r2SCAN+rVV10 run on hydroxylated α-Al2O3(0001) slab carrying 15.3 bridging OH groups per square nanometer of surface, Cl atom (in Cl5Ga2; bonded to 2 Ga) of the adsorbed product of the step O-H* + Ga2Cl6 → O-Ga2Cl5* + HCl, coverage 0.73 per nm² (remark: the product may have lower forms) finished: minimum bond distance r_min(Cl–Ga) = 2.29 angstrom, d_max(Cl–Ga) = 2.46 angstrom, vertical offset Δz from the highest non-H atom of the pre-adsorption surface = 2.7 angstrom